DFT results

We ran TPSS on ordered Sn1.5Si0.5C3 [R3m] and found that its theoretical band gap is 0.00 eV.
We ran rSCAN on RhSn2 [Fm-3m] and found that its ΔE_f is -0.39 eV per atom.
We ran r2SCAN+D3(BJ) on C2Br3N [P21/c] (at p = 1.5 GPa) and found that its m_e* is 2.07 mₑ.
When molybdenum(IV) oxide [R3m] is calculated with DD-r2SCANH, the theoretical minimum direct energy gap is 2.143 eV.